{"compound": "gas-phase reaction SiMe3(NMe2) + NH3 → SiMe3(NH2) + HNMe2", "method": "ωB97M-V//PBE0-D3(BJ)", "remark": "not checked against measurements", "298 K reaction enthalpy [kJ/mol]": 1.3, "ΔGr at 298 K and 1 bar [kJ/mol]": -6, "ΔGr at 500 K and 1 bar [kJ/mol]": -12, "ΔGr at 700 K and 1 bar [kJ/mol]": -18}
{"compound": "the gas-phase reaction Ru(MeCp)(dmpd) + H2 → Ru(dmpd)H + MeCpH", "system": "dmpd: 2,4-dimethylpentadienyl", "method": "ωB97M-V//PBE0-D3(BJ)", "remark": "not checked against measurements", "298 K reaction enthalpy [kJ/mol]": 296.5, "ΔGr at 298 K and 1 bar [kJ/mol]": 273, "ΔGr at 500 K and 1 bar [kJ/mol]": 257, "ΔGr at 700 K and 1 bar [kJ/mol]": 242}